First-principles data

| crystal | symmetry | case | theory | remark | lowest eigenvalue of the saddle-point elastic dipole tensor relative to the orientation-averaged ground state (positive for lattice expansion) [eV] | intermediate principal value of the saddle-point elastic dipole tensor relative to the orientation-averaged ground state (positive = expansive) [eV] | largest principal value of the saddle-point elastic dipole tensor relative to the orientationally averaged ground-state dipole tensor (positive for lattice expansion) [eV] |
|---|---|---|---|---|---|---|---|
| ZnTe | F-43m | F migration by the interstitial mechanism, path: the lowest for long-range travel, charge -1 | r²SCAN | not checked against measurements | -3.5 | -3.2 | 5.5 |
| Au | Fm-3m | Sn migration by the vacancy mechanism, path: the lowest for long-range travel, on Au's site, paired with a vacancy of Au | GGA-PBEsol | a rival form or path lies close; this method missed its lab check | 0.8 | 1.8 | 6.4 |
| rhombohedral lanthanum aluminate | R-3c, #167 | interstitial vanadium diffusion, path: the lowest for long-range travel along one line, charge +2 | GGA-PBEsol | rough, as the host's stress is far from linear; a rival form or path lies close; the supercell may bias an open shell's anisotropy; not checked against measurements | -10.3 | -6.3 | 22.7 |
| θ-Al2O3 | C2/m | C migration by the interstitial mechanism, path: the lowest for long-range travel along one line, charge -2 | HSE | not checked against measurements | -12.7 | -2.4 | 3.3 |
| wurtzite BeO | P63mc | Cr migration by the interstitial mechanism, path: the lowest for long-range travel, charge 0 | GGA-PBEsol | the supercell may bias an open shell's anisotropy; not checked against measurements | -10.2 | -0.2 | 18.6 |
| zinc-blende boron nitride | - | diffusion of B-site Zn via B vacancies, path: the lowest for long-range travel, charge -4 | r²SCAN | the pair may not be bound; not checked against measurements | -8.4 | -2.3 | 15.7 |
| ZrSiO4 | I41/amd | Ru migration by the interstitial mechanism, path: the lowest for long-range travel, charge +1 | GGA-PBEsol | a change of spin could lower the barrier; a rival form or path lies close; the supercell may bias an open shell's anisotropy; not checked against measurements | -2.6 | 2.8 | 3.5 |
| cubic Y2O3 | Ia-3 | Hf migration by the vacancy mechanism, path: the lowest for long-range travel, on Y's site, paired with a vacancy of Y, charge -2 | GGA-PBEsol | a rival form or path lies close; not checked against measurements | -4.7 | 6.5 | 15.7 |